Computed values

| crystal | symmetry | method | average volume per atom [Å3/atom] |
|---|---|---|---|
| Ba2 Co1 Nb1 O6 | C2/m | r2SCAN+U | 14 |
| Cl1 Li1 O1 Pb1 | C2/m | HSE06 | 21 |
| Ge5B2O7Te6 | C2 | PBE | 39 |
| As1 Mn4 Na1 Se3 | P4mm | r2SCAN+rVV10 | 26 |